Computed values

F-43m CdS (110)/P-4m2 AlGaAs<sub>2</sub> (100) [zincblende (110)] heterointerface, coincidence cell 3
functional: r2SCAN+rVV10 with HSE06 band edges
remark: this method missed its lab check
valence offset (film less substrate): -1.25 eV
conduction offset (film less substrate): -0.89 eV